Simulation summary

- NaP15 (P-1), interstitial H: r2SCAN+rVV10 with HSE06 band edges transition level above valence band (+1/-1) 1.47 eV, transition level below conduction band (+1/-1) 0.57 eV
- bulk Janus 2H-molybdenum sulfide selenide, Nb_Mo defect: r2SCAN+rVV10 with HSE06 band edges transition level above valence band (0/-1) 0.08 eV, transition level below conduction band (0/-1) 1.28 eV
- HfS2 (hafnium disulfide) (R-3m), V_S defect, Wyckoff position 6c at (0, 0, 0.21): HSE06 (remark: further charges may be stable) transition level above valence band (+2/+1) 1.48 eV, transition level below conduction band (+2/+1) 0.34 eV
- La3AlO6 (Cmc21), Zr on La's site, site 8b at 0.19 0.39 0.04: r2SCAN with HSE06 band edges transition level above valence band (+1/0) 4.95 eV, transition level below conduction band (+1/0) 0.85 eV, transition level above valence band (0/-1) 4.96 eV, transition level below conduction band (0/-1) 0.84 eV
- Ag2HgGeS4 (Pc), Tm_Hg defect: r2SCAN with HSE06 band edges (remark: 4f levels left out) transition level above valence band (+1/0) 1.52 eV, transition level below conduction band (+1/0) 0.01 eV
- ordered Hg0.5Cd0.5O (C2/m), O_i defect: HSE06 (remark: The perfect crystal gains by a distortion that a defect or a carrier set off in the larger supercell, so it is probably unstable at 0 K, and these numbers are for the undistorted form) transition level above valence band (+1/0) 0.38 eV, transition level below conduction band (+1/0) 1.60 eV
- V2O3(SeO3)2 (P2_1/c), Mn_V defect, reduced coordinates (0.04, 0.17, 0.43), position 4e: r2SCAN+rVV10 with HSE06 band edges (remark: further charges may be stable) transition level above valence band (0/-1) 1.81 eV, transition level below conduction band (0/-1) 1.49 eV
- Ba3AlF9 (Pnma), interstitial Al: HSE06 transition level above valence band (+3/+1) 6.30 eV, transition level below conduction band (+3/+1) 2.65 eV, transition level above valence band (+1/0) 6.37 eV, transition level below conduction band (+1/0) 2.58 eV, transition level above valence band (0/-1) 7.19 eV, transition level below conduction band (0/-1) 1.76 eV